Simulation summary

r2SCAN meta-GGA gives cleavage along a (111) plane doped with Te at Ir sites in Ir (Fm-3m, no. 225) (3.91 Te atoms/nm² (1 per 4 primitive surface cells), charge-neutral supercell, cleaved between atomic layers 2.22 Å apart) (remark: this method missed its lab check) an E_seg per Te atom (bulk → relaxed cleavage surface, negative values weaken cohesion) of -3.33 eV and a relaxed (W_sep − W_sep,pure)/W_sep,pure of -41.4 %.